Simulation summary

| crystal | system | functional | result |
|---|---|---|---|
| gaseous TeO2Br2 | name: dibromodioxotellurium | ωB97M-V//ωB97X-D3(BJ) | Br 4p contribution to the orbital occupied by the extra electron at the optimized anion geometry 46 %; O 2p contribution to the orbital occupied by the extra electron at the optimized anion geometry 24 %; Te 5s contribution to the orbital occupied by the extra electron at the optimized anion geometry 17 %; Te 5p contribution to the orbital occupied by the extra electron at the optimized anion geometry 10 %; r_rms of the extra electron's orbital in the relaxed anion 2.4 Å |
| gaseous SnF2Br2 | name: dibromodifluorotin | ωB97M-V//ωB97X-D3(BJ) | Br 4p contribution to the orbital occupied by the extra electron at the optimized anion geometry 45 %; Sn 5s contribution to the orbital occupied by the extra electron at the optimized anion geometry 35 %; Sn 5p contribution to the orbital occupied by the extra electron at the optimized anion geometry 10 %; F 2p contribution to the orbital occupied by the extra electron at the optimized anion geometry 7 %; r_rms of the extra electron's orbital in the relaxed anion 2.4 Å |
| gaseous BFBr | name: bromofluoroboron | ωB97M-V//ωB97X-D3(BJ) | Br 4p contribution to the orbital occupied by the extra electron at the optimized anion geometry 42 %; B 2s contribution to the orbital occupied by the extra electron at the optimized anion geometry 33 %; B 2p contribution to the orbital occupied by the extra electron at the optimized anion geometry 17 %; proportion of the additional electron's orbital in the relaxed negative ion not described by the free atoms' occupied shells 5 %; r_rms of the extra electron's orbital in the relaxed anion 2.0 Å |
| gaseous SnClBr2 | name: dibromochlorotin | ωB97M-V//ωB97X-D3(BJ) | Br 4p contribution to the orbital occupied by the extra electron at the optimized anion geometry 37 %; Sn 5s contribution to the orbital occupied by the extra electron at the optimized anion geometry 28 %; Sn 5p contribution to the orbital occupied by the extra electron at the optimized anion geometry 21 %; Cl 3p contribution to the orbital occupied by the extra electron at the optimized anion geometry 12 %; r_rms of the extra electron's orbital in the relaxed anion 2.4 Å |